amorphous InGaZnO4 with a low mass density of 5.24 g cm⁻³, O atom (bonded to 4 In; 3.41 Å from the defect) at interstitial H (charge +1; as a hydroxyl; nearest metals In at 2.6 Å, In at 2.6 Å, In at 2.9 Å, Ga at 3.1 Å and In at 3.1 Å) / HSE06 on r2SCAN geometries (remark: such values missed their lab check; a learned potential made the glass) / NQCC C_Q for ¹⁷O: -2.46 MHz
a-InZnO (In:Zn = 1:1), O atom (bonded to 1 In and 3 Zn at 1.95 to 2.15 Å), defect-free, melt-quenched sample 3 / r2SCAN (remark: such values missed their lab check; a learned potential made the glass) / NQCC C_Q for ¹⁷O: 2.83 MHz / quadrupole asymmetry parameter η: 0.41
amorphous In-Ga-Zn oxide (In:Ga:Zn = 1:3:6), O atom (bonded to 1 Ga and 2 Zn; 1.71 Å from the defect) at interstitial H (charge +1; as a hydroxyl; nearest metals Zn at 2.4 Å, Ga at 2.4 Å, Ga at 2.5 Å, Ga at 2.5 Å and Zn at 2.6 Å) / HSE06 on r2SCAN geometries (remark: such values missed their lab check; a learned potential made the glass; includes a lasting rearrangement of the glass) / NQCC C_Q for ¹⁷O: 5.15 MHz
amorphous In-Ga-Zn oxide (In:Ga:Zn = 1:1:2), O atom (bonded to 1 In and 2 Zn at 1.92 to 2.02 Å), defect-free, quenched sample 5 / HSE06 on r2SCAN geometries (remark: such values missed their lab check; a learned potential made the glass) / NQCC C_Q for ¹⁷O: 4.22 MHz